First-principles data

compound, symmetry, case, functional, "distance from the H atom to its nearest neighbour, Ti (charge +1) [Å]", displacement of the H atom from the lattice site (charge +1) [Å]
anatase TiO2, I41/amd, H on O's site, DFT-HSE06, 2.04, 0.03